Computed values

[PBEsol] vacancy-ordered double perovskite Rb2WCl6, (111) surface plane, slab thickness = 5.7 Å: N(E) within ~0.2 eV of E_F = 1.293 states/eV per atom
[PBE] HfNbN2 (space group P-3m1, no. 164): N(E) within ~0.2 eV of E_F = 0.276 states/eV per atom
[PBEsol] fluorite-type cobalt disilicide (space group Fm-3m, no. 225), (111) surface plane, slab thickness = 9.2 Å: N(E) within ~0.2 eV of E_F = 0.695 states/eV per atom
[LDA] Hf2ZrMoPb2 (space group Immm): N(E) within ~0.2 eV of E_F = 0.519 states/eV per atom